Calculated properties

According to DFT (r2SCAN), cubic holmium hydride oxide in F-43m, #216 (remark: 4f moments left out) has a total magnetic moment per atom of 0.00 μB/atom. According to DFT (r2SCAN), Mn2NbO6 in P42/mnm has a total magnetic moment per atom of 0.00 μB/atom. According to r²SCAN+U, triclinic Fe3O12Sm4Ti in P-1, #2 (remark: 4f moments left out) has a total magnetic moment per atom of 0.20 μB/atom. According to r²SCAN+rVV10, trigonal CsK5Te3 in P3m1, #156 has a total magnetic moment per atom of 0.00 μB/atom. According to DFT (r2SCAN), Fe5B3 in I4/mcm has a total magnetic moment per atom of 1.45 μB/atom. According to DFT (r2SCAN), monoclinic Bi2HgNa4O8 in P2, #3 has a total magnetic moment per atom of 0.00 μB/atom. According to r²SCAN+U, rhombohedral MnMo2O7 in R-3m, #166 (remark: the magnetic order is undecided) has a total magnetic moment per atom of 0.50 μB/atom. At the DFT (r2SCAN) level, hexagonal CoPd2Sn3Y3 in P-62m, #189 shows a total magnetic moment per atom of 0.00 μB/atom.